Calculated properties

## Al2O3 (amorphous, 7.2 surface OH per nm²), surface Al atom (bonded to 5 O, and to O of the adsorbate; 2.0 Å below the adsorbate-free surface's top heavy atom) beside intact adsorbed hexafluoroacetylacetone (enol), adsorbed at a surface density of 0.90 × 10¹⁴ per cm²
r²SCAN on r²SCAN+rVV10 geometries results
remark: one small patch, and a learned potential made the glass; the surface is metastable, as it has a lower form
atoms-in-molecules (AIM) charge on Al in the ground state: 2.53 e
Bader atomic charge q(Al) in the core-hole final state, hole charge counted: 2.99 e